{"compound": "BaMg3N4Ti", "space_group": "Cm", "method": "r2SCAN", "V/N [Å3/atom]": 13.9}
{"compound": "Ca2SbH", "space_group": "P4/nmm", "method": "r2SCAN", "V/N [Å3/atom]": 22.8}
{"compound": "AgAlGeTe4", "space_group": "I-4", "system": "(101) facet", "method": "r2SCAN", "surface energy γ [J m⁻²]": 0.37}
{"compound": "cubic perovskite strontium cobaltate", "measured": "density 5.605 g/cm³ (perovskite, from unit-cell volume)", "method": "r2SCAN", "calculated density [g cm⁻³]": 5.88, "energy relative to competing phases [meV atom⁻¹]": 95, "cohesive energy (E_coh) [eV/atom]": 4.95, "total density of states (TDOS) at E_F [per eV per atom]": 0.52}
{"compound": "Cl8Li5Sc", "space_group": "Cmmm", "method": "r2SCAN", "calculated density [g cm⁻³]": 2.19, "energy relative to competing phases [meV atom⁻¹]": 3, "cohesive energy (E_coh) [eV/atom]": 3.77}
{"compound": "HfO4W", "space_group": "P2/c", "method": "HSE06", "computed E_g (direct) [eV]": 1.53}
{"compound": "zinc blende cadmium(II) sulfide", "measured": "band gap 2.4 eV (zincblende, 300 K, direct)", "method": "HSE06", "computed bandgap energy [eV]": 2.10}
{"compound": "CdO3V", "space_group": "Pnma", "method": "r2SCAN+U", "ΔE_f [eV/atom]": -2.06}
{"compound": "filled skutterudite Fe4LaSb12", "method": "r2SCAN", "largest local moment [μB]": 1.13, "J_s [T]": 0.00, "magnitude of the spin polarization at the Fermi level [%]": 0.00, "energy gain of the FM state over the most stable alternative spin configuration [meV per magnetic atom]": -16}
{"compound": "antiperovskite Mg3NP", "method": "r2SCAN+rVV10", "calculated density [g cm⁻³]": 2.75, "energy relative to competing phases [meV atom⁻¹]": 14, "cohesive energy (E_coh) [eV/atom]": 3.66}
{"compound": "sodium monosilicide", "space_group": "C2/c", "method": "HSE06", "computed bandgap energy [eV]": 1.63}
{"compound": "Mn7GaN2", "space_group": "P4/mmm", "method": "r2SCAN+DMFT at 600 K with a fixed double counting, paramagnetic", "charge gap of the paramagnetic DMFT solution [eV]": 0.0, "max. local √⟨m_z²⟩ (DMFT) [μB]": 3.94, "largest long-time local moment (z component, paramagnetic DMFT) [μB]": 3.82}
{"compound": "AlLaSi2", "space_group": "P-3m1", "system": "(10-11) facet", "method": "r2SCAN", "surface energy γ [J m⁻²]": 0.86}
{"compound": "Y2Cl3", "space_group": "C2/m", "system": "(10-1) surface", "method": "r2SCAN", "surface energy γ [J m⁻²]": 0.15}
{"compound": "Be8Ru3Ti", "space_group": "P3m1", "system": "compare: mixture", "method": "PBEsol", "volume calculated with the PBEsol functional [Å3/atom]": 9.53, "E_f (PBEsol) [eV/atom]": -0.426}
{"compound": "Gd2Fe2CP2", "space_group": "C2/m", "method": "r2SCAN+DMFT at 600 K with a fixed double counting, paramagnetic", "charge gap of the paramagnetic DMFT solution [eV]": 0.0, "DMFT mass enhancement": 1.22, "electronic specific heat coefficient γ per formula unit from dynamical mean-field theory [mJ/(mol K²)]": 15.5, "max. local √⟨m_z²⟩ (DMFT) [μB]": 1.72, "largest long-time local moment (z component, paramagnetic DMFT) [μB]": 0.20}
{"compound": "Al2CoY", "space_group": "Cmcm", "method": "r2SCAN", "ΔE_f [eV/atom]": -0.49}
{"compound": "CdMg4S5", "space_group": "R3m", "method": "G0W0@r2SCAN", "minimum direct gap from r²SCAN-based G₀W₀ [eV]": 3.93, "energy difference between the lowest direct and fundamental quasiparticle gaps (G₀W₀, r²SCAN starting point) [eV]": 0.00}
{"compound": "Rb2SiAs2", "space_group": "Ibam", "method": "r2SCAN+rVV10", "shear modulus of elasticity [GPa]": 9, "modulus of elasticity [GPa]": 25}
{"compound": "AlCo4Mn3", "space_group": "I4/mmm", "system": "(102) facet", "method": "r2SCAN", "surface energy γ [J m⁻²]": 2.63}
{"compound": "rhombohedral aluminium carbide", "space_group": "R-3m", "measured": "density 2.99 g/cm³ (specific gravity)", "method": "r2SCAN+rVV10", "calculated density [g cm⁻³]": 2.99, "energy relative to competing phases [meV atom⁻¹]": -225, "cohesive energy (E_coh) [eV/atom]": 5.67}
{"compound": "G-phase Fe16Si7Ta6", "system": "(100) facet", "method": "r2SCAN", "surface energy γ [J m⁻²]": 2.50}
{"compound": "BeC2Nb4", "space_group": "Cmcm", "method": "r2SCAN", "ΔE_f [eV/atom]": -0.55}
{"compound": "As4Ni4Ti3", "space_group": "Immm", "system": "(100) facet", "method": "r2SCAN", "electron work function [eV]": 4.44}